Relaxed structures from a DFT study of interstitial C at the 1/2⟨111⟩ 71° mixed dislocation in Ta (Im-3m)

They can include metastable forms and reference structures, such as a clean host or a free molecule. Learned potentials proposed many of the starting structures, and made any amorphous part.

The defect in the dipole's cell (CTa414), relaxed in PBEsol with the first 222 atoms held:
415
Lattice="30.8487 0 -0.4737 1.2608 27.9065 0.4453 0 0 8.5265" pbc="T T T"
Ta 30.353 10.195 -0.191
Ta 22.396 5.496 -0.124
Ta 30.56 5.538 -0.113
Ta 26.447 7.771 -0.126
Ta 18.468 7.927 -0.065
Ta 30.692 1.021 -0.037
Ta 14.782 10.532 0.032
Ta 7.152 10.682 0.148
Ta 10.999 13.112 0.087
Ta 7.092 15.407 0.147
Ta 3.541 8.005 0.234
Ta 10.897 8.396 0.165
Ta 3.28 12.8 0.208
Ta 4.018 3.467 0.433
Ta 8.194 5.916 0.442
Ta 8.321 1.388 0.553
Ta 12.544 3.618 0.685
Ta 25.112 5.465 0.83
Ta 16.938 5.655 0.817
Ta 29.119 7.811 0.797
Ta 29.246 3.231 0.864
Ta 21.11 7.844 0.857
Ta 17.312 10.373 0.935
Ta 13.34 8.198 1.018
Ta 13.573 13.009 0.996
Ta 9.647 20.142 1.04
Ta 5.534 22.376 1.026
Ta 9.606 24.735 1.019
Ta 5.402 26.893 0.951
Ta 6.077 8.172 1.098
Ta 9.707 10.812 1.052
Ta 5.829 12.969 1.112
Ta 9.69 15.467 1.05
Ta 5.74 17.719 1.105
Ta 13.751 26.983 1.077
Ta 2.086 10.318 1.183
Ta 2.459 5.63 1.303
Ta 2.677 1.157 1.415
Ta 6.875 3.611 1.431
Ta 11.108 1.388 1.567
Ta 15.388 3.482 1.689
Ta 11.217 5.923 1.664
Ta 27.736 10.117 1.745
Ta 27.831 5.48 1.782
Ta 19.676 5.563 1.765
Ta 23.771 7.785 1.788
Ta 19.88 10.25 1.843
Ta 15.867 8.04 1.885
Ta 8.526 8.387 1.937
Ta 4.061 24.584 1.924
Ta 8.203 26.988 1.936
Ta 12.26 10.707 1.957
Ta 8.401 13.1 2.016
Ta 12.291 15.434 1.957
Ta 8.356 17.796 2.011
Ta 4.319 20.026 2.043
Ta 12.322 20.127 1.968
Ta 8.263 22.433 1.974
Ta 12.353 24.729 1.994
Ta 4.626 10.489 2.079
Ta 0.728 12.636 2.148
Ta 4.515 15.278 2.082
Ta 0.925 7.888 2.187
Ta 1.184 3.33 2.306
Ta 5.258 5.752 2.266
Ta 5.515 1.293 2.397
Ta 9.711 3.66 2.478
Ta 13.907 1.295 2.568
Ta 22.396 5.496 2.718
Ta 30.56 5.538 2.73
Ta 14.147 5.773 2.69
Ta 26.447 7.771 2.716
Ta 30.353 10.195 2.651
Ta 30.692 1.021 2.806
Ta 18.468 7.927 2.778
Ta 14.782 10.532 2.874
Ta 10.998 13.112 2.929
Ta 10.988 17.809 2.925
Ta 10.982 22.448 2.926
Ta 6.848 24.683 2.892
Ta 10.978 27.022 2.926
Ta 10.897 8.396 3.007
Ta 7.152 10.682 2.99
Ta 7.092 15.407 2.989
Ta 6.974 20.103 2.959
Ta 3.541 8.005 3.076
Ta 3.28 12.8 3.051
Ta 4.018 3.467 3.275
Ta 8.194 5.916 3.284
Ta 8.321 1.388 3.396
Ta 12.544 3.618 3.527
Ta 29.119 7.81 3.639
Ta 29.246 3.231 3.706
Ta 25.112 5.465 3.672
Ta 16.938 5.655 3.659
Ta 21.11 7.844 3.699
Ta 17.312 10.373 3.777
Ta 13.573 13.009 3.838
Ta 5.402 26.893 3.793
Ta 6.078 8.172 3.94
Ta 13.341 8.199 3.86
Ta 9.707 10.812 3.894
Ta 9.69 15.466 3.893
Ta 5.74 17.719 3.947
Ta 9.647 20.142 3.882
Ta 5.534 22.376 3.869
Ta 9.606 24.735 3.861
Ta 13.751 26.983 3.919
Ta 2.086 10.318 4.026
Ta 5.829 12.969 3.954
Ta 2.459 5.63 4.145
Ta 2.677 1.157 4.257
Ta 6.875 3.611 4.273
Ta 11.108 1.388 4.409
Ta 15.388 3.482 4.531
Ta 11.216 5.923 4.506
Ta 27.831 5.48 4.624
Ta 19.676 5.563 4.607
Ta 23.771 7.785 4.63
Ta 27.736 10.117 4.587
Ta 15.867 8.04 4.727
Ta 19.88 10.25 4.685
Ta 8.527 8.387 4.779
Ta 12.26 10.707 4.799
Ta 12.291 15.434 4.799
Ta 12.322 20.127 4.81
Ta 8.263 22.433 4.816
Ta 4.061 24.584 4.767
Ta 12.353 24.729 4.836
Ta 8.203 26.988 4.778
Ta 4.626 10.489 4.921
Ta 8.401 13.1 4.858
Ta 4.515 15.278 4.924
Ta 8.356 17.796 4.853
Ta 4.319 20.026 4.885
Ta 0.925 7.888 5.029
Ta 0.728 12.636 4.99
Ta 1.184 3.33 5.148
Ta 5.258 5.752 5.108
Ta 5.515 1.293 5.239
Ta 9.711 3.66 5.32
Ta 13.907 1.295 5.41
Ta 14.147 5.773 5.532
Ta 30.353 10.195 5.493
Ta 30.692 1.021 5.648
Ta 22.396 5.496 5.561
Ta 30.56 5.538 5.572
Ta 26.447 7.771 5.558
Ta 18.468 7.927 5.62
Ta 14.782 10.532 5.716
Ta 6.848 24.683 5.734
Ta 10.897 8.396 5.849
Ta 7.152 10.682 5.833
Ta 10.999 13.113 5.771
Ta 7.092 15.407 5.831
Ta 10.988 17.809 5.767
Ta 6.974 20.103 5.801
Ta 10.982 22.448 5.768
Ta 10.978 27.022 5.768
Ta 3.541 8.005 5.918
Ta 3.28 12.8 5.893
Ta 4.018 3.467 6.117
Ta 8.194 5.916 6.127
Ta 8.321 1.388 6.238
Ta 12.544 3.618 6.369
Ta 29.246 3.231 6.548
Ta 25.112 5.465 6.514
Ta 16.938 5.655 6.501
Ta 21.11 7.843 6.541
Ta 29.119 7.811 6.482
Ta 17.312 10.373 6.619
Ta 5.402 26.893 6.635
Ta 13.341 8.198 6.702
Ta 9.707 10.812 6.736
Ta 13.573 13.009 6.68
Ta 9.69 15.467 6.735
Ta 9.647 20.142 6.724
Ta 5.534 22.376 6.711
Ta 9.606 24.735 6.703
Ta 6.077 8.172 6.782
Ta 5.829 12.969 6.796
Ta 5.74 17.719 6.789
Ta 13.751 26.983 6.761
Ta 2.086 10.318 6.868
Ta 2.459 5.63 6.987
Ta 2.677 1.157 7.099
Ta 6.875 3.611 7.115
Ta 11.108 1.388 7.251
Ta 11.217 5.923 7.347
Ta 15.388 3.482 7.373
Ta 19.676 5.563 7.45
Ta 27.736 10.117 7.43
Ta 27.831 5.48 7.467
Ta 23.771 7.785 7.473
Ta 19.88 10.25 7.527
Ta 15.867 8.04 7.57
Ta 8.527 8.387 7.621
Ta 12.26 10.707 7.641
Ta 12.291 15.434 7.642
Ta 4.061 24.584 7.609
Ta 8.203 26.988 7.62
Ta 8.401 13.1 7.7
Ta 8.356 17.796 7.695
Ta 4.319 20.026 7.727
Ta 12.322 20.127 7.653
Ta 8.263 22.433 7.659
Ta 12.353 24.729 7.678
Ta 4.626 10.49 7.763
Ta 0.728 12.636 7.832
Ta 4.515 15.278 7.767
Ta 0.925 7.888 7.871
Ta 1.184 3.33 7.99
Ta 5.258 5.752 7.95
Ta 5.515 1.293 8.081
Ta 9.712 3.66 8.162
Ta 13.907 1.295 8.252
Ta 14.147 5.772 8.374
Ta 10.988 17.809 8.61
Ta 6.974 20.103 8.643
Ta 10.982 22.448 8.611
Ta 6.848 24.683 8.577
Ta 10.978 27.022 8.611
Ta 22.345 0.939 -0.157
Ta 18.208 3.35 -0.178
Ta 30.269 14.944 -0.196
Ta 26.49 3.18 -0.103
Ta 22.48 10.152 -0.085
Ta 26.404 12.439 -0.14
Ta 22.52 14.891 -0.094
Ta 18.659 12.713 -0.03
Ta 19.153 22.264 0.081
Ta 19.359 26.762 0.208
Ta 23.547 24.329 0.265
Ta 27.778 26.536 0.374
Ta 27.971 22.011 0.517
Ta 16.728 1.165 0.712
Ta 25.117 0.896 0.835
Ta 20.988 3.249 0.793
Ta 25.105 10.099 0.83
Ta 29.002 12.505 0.766
Ta 25.099 14.786 0.819
Ta 28.949 17.228 0.772
Ta 25.233 19.477 0.785
Ta 21.217 12.578 0.882
Ta 17.432 15.201 0.934
Ta 21.314 17.381 0.861
Ta 13.613 17.757 0.996
Ta 17.629 19.989 0.964
Ta 13.697 22.416 1.035
Ta 1.233 24.453 0.959
Ta 21.937 22.163 1.075
Ta 17.883 24.568 1.093
Ta 1.965 15.114 1.181
Ta 1.704 19.912 1.159
Ta 22.184 26.635 1.197
Ta 26.384 24.252 1.303
Ta 30.584 26.625 1.366
Ta 30.847 22.169 1.501
Ta 19.551 1.037 1.698
Ta 27.695 14.806 1.736
Ta 31.47 17.426 1.682
Ta 27.89 0.926 1.824
Ta 23.742 3.186 1.765
Ta 23.802 12.47 1.793
Ta 19.972 15.051 1.84
Ta 23.837 17.19 1.773
Ta 27.589 19.524 1.835
Ta 20.231 19.874 1.84
Ta 16.118 12.861 1.904
Ta 16.214 17.664 1.907
Ta 16.41 22.351 1.984
Ta 20.699 24.451 2.08
Ta 16.539 26.888 2.067
Ta 24.879 21.988 2.151
Ta 24.982 26.527 2.201
Ta 29.222 24.307 2.34
Ta 30.268 14.944 2.646
Ta 22.344 0.935 2.685
Ta 26.49 3.179 2.739
Ta 18.209 3.35 2.664
Ta 26.404 12.439 2.702
Ta 22.517 14.891 2.745
Ta 26.391 17.087 2.694
Ta 22.769 19.714 2.687
Ta 30.022 19.749 2.669
Ta 22.48 10.152 2.757
Ta 18.658 12.714 2.811
Ta 18.775 17.538 2.803
Ta 2.57 26.758 2.818
Ta 14.872 15.332 2.868
Ta 14.978 20.069 2.893
Ta 2.787 22.285 2.931
Ta 19.144 22.263 2.921
Ta 3.159 17.596 3.048
Ta 15.104 24.67 2.963
Ta 19.353 26.765 3.049
Ta 23.54 24.296 3.098
Ta 27.768 26.525 3.211
Ta 27.893 22.001 3.344
Ta 16.729 1.165 3.555
Ta 20.988 3.247 3.635
Ta 29.003 12.504 3.607
Ta 28.947 17.229 3.611
Ta 25.204 19.49 3.601
Ta 25.117 0.894 3.676
Ta 25.105 10.098 3.671
Ta 21.215 12.572 3.722
Ta 25.094 14.777 3.661
Ta 21.307 17.374 3.703
Ta 17.427 15.197 3.776
Ta 13.609 17.757 3.837
Ta 17.606 19.985 3.806
Ta 1.231 24.449 3.804
Ta 21.897 22.144 3.875
Ta 13.696 22.417 3.878
Ta 17.88 24.571 3.936
Ta 1.966 15.114 4.023
Ta 1.707 19.911 4.002
Ta 22.18 26.626 4.038
Ta 26.37 24.249 4.132
Ta 30.577 26.619 4.206
Ta 30.836 22.165 4.345
Ta 19.549 1.035 4.537
Ta 31.468 17.426 4.523
Ta 23.742 3.185 4.606
Ta 23.799 12.464 4.637
Ta 27.699 14.803 4.577
Ta 23.845 17.141 4.608
Ta 27.891 0.926 4.665
Ta 16.116 12.86 4.747
Ta 19.966 15.044 4.681
Ta 27.567 19.521 4.679
Ta 20.162 19.878 4.676
Ta 16.206 17.66 4.751
Ta 16.406 22.353 4.827
Ta 20.691 24.44 4.923
Ta 16.539 26.887 4.909
Ta 24.763 21.97 4.987
Ta 24.985 26.53 5.039
Ta 29.219 24.3 5.181
Ta 22.67 19.578 5.445
Ta 22.344 0.939 5.527
Ta 18.208 3.35 5.506
Ta 26.404 12.436 5.544
Ta 30.27 14.943 5.489
Ta 26.408 17.057 5.532
Ta 30.016 19.742 5.507
Ta 26.489 3.179 5.581
Ta 22.479 10.15 5.599
Ta 22.514 14.884 5.59
Ta 18.767 17.534 5.649
Ta 18.656 12.712 5.654
Ta 14.871 15.331 5.711
Ta 14.977 20.069 5.739
Ta 2.569 26.757 5.659
Ta 2.786 22.284 5.773
Ta 19.116 22.27 5.769
Ta 15.101 24.669 5.806
Ta 3.158 17.596 5.89
Ta 23.545 24.344 5.933
Ta 19.359 26.757 5.89
Ta 27.774 26.527 6.053
Ta 27.922 22 6.184
Ta 16.727 1.166 6.396
Ta 29.004 12.502 6.45
Ta 25.197 19.413 6.442
Ta 25.117 0.896 6.519
Ta 20.988 3.248 6.477
Ta 25.105 10.098 6.514
Ta 25.097 14.773 6.505
Ta 28.951 17.229 6.455
Ta 21.215 12.572 6.566
Ta 17.427 15.2 6.618
Ta 21.292 17.349 6.556
Ta 1.233 24.449 6.645
Ta 13.611 17.756 6.68
Ta 17.619 19.986 6.653
C 23.73 20.944 6.682
Ta 21.98 22.157 6.741
Ta 13.695 22.417 6.721
Ta 1.705 19.91 6.844
Ta 17.879 24.571 6.778
Ta 1.966 15.114 6.865
Ta 22.183 26.635 6.883
Ta 26.401 24.275 6.972
Ta 30.584 26.624 7.048
Ta 30.845 22.164 7.185
Ta 19.55 1.04 7.379
Ta 23.743 3.187 7.449
Ta 27.699 14.803 7.424
Ta 31.47 17.425 7.365
Ta 27.892 0.927 7.508
Ta 23.801 12.466 7.477
Ta 19.969 15.048 7.527
Ta 23.833 17.166 7.464
Ta 27.572 19.532 7.519
Ta 20.226 19.878 7.536
Ta 16.118 12.863 7.589
Ta 16.212 17.663 7.592
Ta 16.416 22.35 7.67
Ta 20.686 24.466 7.774
Ta 16.539 26.888 7.751
Ta 25.04 22.047 7.926
Ta 24.987 26.536 7.887
Ta 29.233 24.314 8.02
Ta 22.809 19.742 8.346
Ta 30.015 19.742 8.348
Ta 26.395 17.086 8.378
Ta 18.783 17.545 8.492
Ta 2.571 26.759 8.501
Ta 14.873 15.333 8.552
Ta 14.982 20.069 8.579
Ta 2.788 22.285 8.614
Ta 15.105 24.669 8.647
Ta 3.158 17.597 8.733

The defect in the dipole's cell (CTa414), relaxed in PBEsol with the first 219 atoms held:
415
Lattice="30.8487 0 -0.4737 1.2608 27.9065 0.4453 0 0 8.5265" pbc="T T T"
Ta 18.21 3.347 -0.18
Ta 30.353 10.195 -0.191
Ta 22.396 5.496 -0.124
Ta 30.56 5.538 -0.113
Ta 26.447 7.771 -0.126
Ta 18.468 7.927 -0.065
Ta 22.48 10.155 -0.084
Ta 14.782 10.532 0.032
Ta 18.66 12.712 -0.027
Ta 14.874 15.332 0.028
Ta 7.152 10.682 0.148
Ta 10.999 13.112 0.087
Ta 3.541 8.005 0.234
Ta 10.897 8.396 0.165
Ta 4.018 3.467 0.433
Ta 8.194 5.916 0.442
Ta 8.321 1.388 0.553
Ta 16.731 1.161 0.71
Ta 12.544 3.618 0.685
Ta 20.988 3.244 0.791
Ta 25.112 5.465 0.83
Ta 16.938 5.655 0.817
Ta 29.119 7.811 0.797
Ta 25.105 10.104 0.831
Ta 21.11 7.844 0.857
Ta 17.312 10.373 0.935
Ta 21.218 12.58 0.885
Ta 17.432 15.199 0.94
Ta 13.34 8.198 1.018
Ta 13.573 13.009 0.996
Ta 13.613 17.757 0.997
Ta 17.624 19.985 0.979
Ta 13.698 22.417 1.038
Ta 6.077 8.172 1.098
Ta 9.707 10.812 1.052
Ta 5.829 12.969 1.112
Ta 9.69 15.467 1.05
Ta 17.883 24.565 1.094
Ta 13.751 26.983 1.077
Ta 2.086 10.318 1.183
Ta 2.459 5.63 1.303
Ta 6.875 3.611 1.431
Ta 11.108 1.388 1.567
Ta 15.388 3.482 1.689
Ta 11.217 5.923 1.664
Ta 27.736 10.117 1.745
Ta 19.676 5.563 1.765
Ta 23.771 7.785 1.788
Ta 19.88 10.25 1.843
Ta 19.973 15.05 1.85
Ta 15.867 8.04 1.885
Ta 8.526 8.387 1.937
Ta 16.119 12.861 1.906
Ta 16.213 17.662 1.913
Ta 12.26 10.707 1.957
Ta 8.401 13.1 2.016
Ta 12.291 15.434 1.957
Ta 12.322 20.127 1.968
Ta 16.417 22.349 1.992
Ta 12.353 24.729 1.994
Ta 4.626 10.489 2.079
Ta 16.543 26.885 2.065
Ta 0.925 7.888 2.187
Ta 5.258 5.752 2.266
Ta 9.711 3.66 2.478
Ta 13.907 1.295 2.568
Ta 18.21 3.347 2.662
Ta 22.396 5.496 2.718
Ta 30.56 5.538 2.73
Ta 14.147 5.773 2.69
Ta 26.447 7.771 2.716
Ta 30.353 10.195 2.651
Ta 18.468 7.927 2.778
Ta 22.48 10.155 2.758
Ta 18.66 12.712 2.816
Ta 18.779 17.539 2.821
Ta 14.782 10.532 2.874
Ta 10.998 13.112 2.929
Ta 14.874 15.332 2.871
Ta 10.988 17.809 2.925
Ta 14.983 20.069 2.899
Ta 10.982 22.448 2.926
Ta 10.978 27.022 2.926
Ta 10.897 8.396 3.007
Ta 7.152 10.682 2.99
Ta 15.106 24.668 2.965
Ta 3.541 8.005 3.076
Ta 4.018 3.467 3.275
Ta 8.194 5.916 3.284
Ta 8.321 1.388 3.396
Ta 12.544 3.618 3.527
Ta 16.731 1.161 3.552
Ta 20.988 3.244 3.633
Ta 29.119 7.81 3.639
Ta 25.112 5.465 3.672
Ta 16.938 5.655 3.659
Ta 21.11 7.844 3.699
Ta 25.105 10.104 3.673
Ta 21.218 12.58 3.727
Ta 17.312 10.373 3.777
Ta 13.573 13.009 3.838
Ta 17.432 15.2 3.783
Ta 13.613 17.757 3.839
Ta 17.624 19.985 3.821
Ta 6.078 8.172 3.94
Ta 13.341 8.199 3.86
Ta 9.707 10.812 3.894
Ta 9.69 15.466 3.893
Ta 13.698 22.417 3.88
Ta 17.883 24.565 3.937
Ta 13.751 26.983 3.919
Ta 2.086 10.318 4.026
Ta 5.829 12.969 3.954
Ta 2.459 5.63 4.145
Ta 6.875 3.611 4.273
Ta 11.108 1.388 4.409
Ta 15.388 3.482 4.531
Ta 11.216 5.923 4.506
Ta 19.676 5.563 4.607
Ta 23.771 7.785 4.63
Ta 27.736 10.117 4.587
Ta 15.867 8.04 4.727
Ta 19.88 10.25 4.685
Ta 16.119 12.861 4.748
Ta 19.973 15.05 4.692
Ta 8.527 8.387 4.779
Ta 12.26 10.707 4.799
Ta 12.291 15.434 4.799
Ta 16.213 17.662 4.755
Ta 12.322 20.127 4.81
Ta 16.417 22.349 4.834
Ta 12.353 24.729 4.836
Ta 4.626 10.489 4.921
Ta 8.401 13.1 4.858
Ta 16.543 26.885 4.907
Ta 0.925 7.888 5.029
Ta 5.258 5.752 5.108
Ta 9.711 3.66 5.32
Ta 13.907 1.295 5.41
Ta 18.21 3.347 5.504
Ta 14.147 5.773 5.532
Ta 30.353 10.195 5.493
Ta 22.396 5.496 5.561
Ta 30.56 5.538 5.572
Ta 26.447 7.771 5.558
Ta 18.468 7.927 5.62
Ta 22.48 10.155 5.601
Ta 14.782 10.532 5.716
Ta 18.66 12.712 5.658
Ta 14.874 15.332 5.713
Ta 18.779 17.539 5.664
Ta 14.984 20.069 5.741
Ta 10.897 8.396 5.849
Ta 7.152 10.682 5.833
Ta 10.999 13.113 5.771
Ta 10.988 17.809 5.767
Ta 10.982 22.448 5.768
Ta 15.106 24.668 5.807
Ta 10.978 27.022 5.768
Ta 3.541 8.005 5.918
Ta 4.018 3.467 6.117
Ta 8.194 5.916 6.127
Ta 8.321 1.388 6.238
Ta 16.731 1.161 6.394
Ta 12.544 3.618 6.369
Ta 20.988 3.244 6.476
Ta 25.112 5.465 6.514
Ta 16.938 5.655 6.501
Ta 21.11 7.843 6.541
Ta 29.119 7.811 6.482
Ta 25.105 10.104 6.515
Ta 17.312 10.373 6.619
Ta 21.218 12.58 6.569
Ta 17.432 15.199 6.625
Ta 13.341 8.198 6.702
Ta 9.707 10.812 6.736
Ta 13.573 13.009 6.68
Ta 9.69 15.467 6.735
Ta 13.613 17.757 6.681
Ta 17.624 19.985 6.663
Ta 13.698 22.417 6.722
Ta 6.077 8.172 6.782
Ta 5.829 12.969 6.796
Ta 17.883 24.565 6.779
Ta 13.751 26.983 6.761
Ta 2.086 10.318 6.868
Ta 2.459 5.63 6.987
Ta 6.875 3.611 7.115
Ta 11.108 1.388 7.251
Ta 11.217 5.923 7.347
Ta 15.388 3.482 7.373
Ta 19.676 5.563 7.45
Ta 27.736 10.117 7.43
Ta 23.771 7.785 7.473
Ta 19.88 10.25 7.527
Ta 19.973 15.05 7.534
Ta 15.867 8.04 7.57
Ta 8.527 8.387 7.621
Ta 12.26 10.707 7.641
Ta 16.119 12.861 7.591
Ta 12.291 15.434 7.642
Ta 16.213 17.662 7.598
Ta 8.401 13.1 7.7
Ta 12.322 20.127 7.653
Ta 16.417 22.349 7.676
Ta 12.353 24.729 7.678
Ta 16.543 26.885 7.75
Ta 4.626 10.49 7.763
Ta 0.925 7.888 7.871
Ta 5.258 5.752 7.95
Ta 9.712 3.66 8.162
Ta 13.907 1.295 8.252
Ta 14.147 5.772 8.374
Ta 18.779 17.539 8.505
Ta 10.988 17.809 8.61
Ta 14.983 20.069 8.584
Ta 10.982 22.448 8.611
Ta 15.106 24.668 8.65
Ta 10.978 27.022 8.611
Ta 22.344 0.932 -0.159
Ta 30.262 14.951 -0.205
Ta 26.485 3.18 -0.102
Ta 26.404 12.441 -0.134
Ta 22.516 14.896 -0.075
Ta 26.372 17.077 -0.116
Ta 30.686 1.025 -0.038
Ta 19.152 22.26 0.1
Ta 3.28 12.801 0.205
Ta 23.533 24.306 0.249
Ta 19.361 26.753 0.207
Ta 27.774 26.533 0.375
Ta 27.579 21.921 0.653
Ta 25.118 0.894 0.835
Ta 29.003 12.505 0.767
Ta 25.091 14.786 0.839
Ta 28.934 17.221 0.766
Ta 25.171 19.52 0.79
Ta 29.243 3.232 0.864
Ta 21.304 17.374 0.893
Ta 1.272 24.478 0.93
Ta 5.42 26.905 0.945
Ta 9.649 20.138 1.038
Ta 5.556 22.374 1.013
Ta 9.609 24.735 1.017
Ta 5.737 17.715 1.09
Ta 1.68 19.926 1.096
Ta 21.93 22.141 1.079
Ta 1.957 15.124 1.168
Ta 22.181 26.623 1.195
Ta 26.344 24.292 1.317
Ta 30.572 26.616 1.349
Ta 2.679 1.163 1.411
Ta 30.777 22.195 1.397
Ta 19.549 1.03 1.695
Ta 27.693 14.801 1.746
Ta 31.448 17.446 1.65
Ta 27.892 0.921 1.826
Ta 23.741 3.182 1.764
Ta 27.83 5.48 1.784
Ta 23.8 12.473 1.803
Ta 23.821 17.196 1.819
Ta 27.533 19.45 1.879
Ta 20.218 19.873 1.879
Ta 4.083 24.598 1.905
Ta 8.211 26.991 1.933
Ta 8.356 17.792 2.005
Ta 4.313 20.022 2.012
Ta 8.268 22.43 1.969
Ta 0.729 12.64 2.144
Ta 4.508 15.281 2.072
Ta 24.831 21.991 2.139
Ta 20.698 24.435 2.077
Ta 24.98 26.537 2.205
Ta 1.183 3.331 2.305
Ta 5.52 1.296 2.394
Ta 29.205 24.317 2.362
Ta 30.263 14.955 2.637
Ta 29.99 19.762 2.635
Ta 22.341 0.931 2.686
Ta 26.487 3.177 2.741
Ta 26.403 12.442 2.709
Ta 26.366 17.066 2.73
Ta 30.69 1.029 2.803
Ta 22.515 14.898 2.766
Ta 22.733 19.701 2.758
Ta 2.573 26.767 2.805
Ta 6.975 20.096 2.946
Ta 2.805 22.291 2.893
Ta 19.153 22.259 2.944
Ta 6.858 24.685 2.885
Ta 3.279 12.801 3.047
Ta 7.088 15.406 2.984
Ta 3.143 17.6 3.015
Ta 19.361 26.753 3.05
Ta 23.546 24.3 3.094
Ta 27.775 26.523 3.225
Ta 27.925 21.988 3.424
Ta 29.003 12.505 3.609
Ta 28.925 17.233 3.611
Ta 25.173 19.51 3.631
Ta 25.116 0.889 3.679
Ta 29.243 3.232 3.706
Ta 25.09 14.789 3.683
Ta 21.304 17.374 3.735
Ta 1.253 24.461 3.757
Ta 5.417 26.901 3.786
Ta 5.736 17.715 3.931
Ta 1.705 19.907 3.938
Ta 9.649 20.138 3.878
Ta 21.941 22.139 3.917
Ta 5.545 22.373 3.854
Ta 9.61 24.734 3.858
Ta 1.962 15.114 4.011
Ta 22.191 26.616 4.041
Ta 30.881 22.17 4.244
Ta 26.403 24.245 4.163
Ta 30.591 26.626 4.198
Ta 2.684 1.167 4.252
Ta 19.552 1.026 4.537
Ta 31.456 17.432 4.489
Ta 23.742 3.181 4.608
Ta 27.83 5.48 4.624
Ta 23.8 12.473 4.645
Ta 27.691 14.801 4.587
Ta 27.891 0.92 4.669
Ta 23.821 17.192 4.661
Ta 27.53 19.529 4.716
Ta 20.215 19.872 4.72
Ta 4.091 24.599 4.741
Ta 8.358 17.79 4.846
Ta 8.268 22.43 4.81
Ta 8.212 26.992 4.775
Ta 4.512 15.278 4.915
Ta 4.333 20.016 4.851
Ta 20.706 24.431 4.917
Ta 0.729 12.638 4.987
Ta 24.883 21.976 4.972
Ta 1.183 3.332 5.148
Ta 25.001 26.513 5.051
Ta 5.523 1.299 5.236
Ta 29.263 24.301 5.178
Ta 30.017 19.745 5.448
Ta 22.348 0.926 5.526
Ta 30.263 14.952 5.478
Ta 30.689 1.032 5.647
Ta 26.488 3.175 5.583
Ta 26.404 12.441 5.551
Ta 22.516 14.896 5.609
Ta 26.378 17.085 5.569
Ta 22.727 19.705 5.592
Ta 2.598 26.786 5.646
Ta 2.836 22.29 5.726
Ta 6.868 24.689 5.726
Ta 7.091 15.404 5.826
Ta 6.985 20.093 5.787
Ta 19.155 22.259 5.786
Ta 3.279 12.802 5.89
Ta 3.153 17.593 5.863
Ta 23.563 24.288 5.934
Ta 19.363 26.751 5.891
Ta 27.788 26.511 6.074
Ta 28.118 21.977 6.301
Ta 25.121 0.883 6.52
Ta 29.245 3.235 6.548
Ta 29.003 12.507 6.451
Ta 25.093 14.787 6.523
Ta 28.938 17.236 6.451
Ta 25.142 19.491 6.47
Ta 21.302 17.373 6.576
Ta 1.311 24.534 6.581
Ta 5.427 26.906 6.631
Ta 9.652 20.138 6.721
Ta 5.564 22.375 6.691
Ta 9.613 24.735 6.701
Ta 5.74 17.713 6.776
Ta 1.737 19.878 6.778
Ta 21.944 22.139 6.765
Ta 1.959 15.118 6.853
Ta 22.19 26.618 6.88
Ta 31.128 22.196 6.981
Ta 26.404 24.232 6.998
Ta 30.588 26.636 7.048
Ta 2.685 1.167 7.097
Ta 31.459 17.443 7.346
Ta 19.551 1.029 7.378
Ta 23.739 3.185 7.448
Ta 27.692 14.806 7.429
Ta 27.891 0.927 7.508
Ta 27.83 5.479 7.467
Ta 23.801 12.473 7.488
Ta 23.817 17.19 7.503
Ta 27.504 19.45 7.523
Ta 20.218 19.871 7.563
Ta 4.103 24.606 7.587
Ta 8.213 26.992 7.617
Ta 8.357 17.791 7.689
Ta 4.336 20.021 7.699
Ta 8.273 22.43 7.653
Ta 0.73 12.639 7.829
Ta 4.512 15.276 7.756
Ta 24.809 21.987 7.804
Ta 20.705 24.436 7.761
Ta 24.992 26.521 7.887
Ta 1.184 3.334 7.99
Ta 29.24 24.239 8.039
Ta 5.522 1.299 8.079
C 29.406 22.043 8.162
Ta 29.941 19.875 8.276
Ta 22.73 19.704 8.444
Ta 2.587 26.774 8.494
Ta 6.982 20.093 8.632
Ta 2.874 22.296 8.592
Ta 6.863 24.69 8.567
Ta 7.089 15.405 8.669
Ta 3.149 17.6 8.708
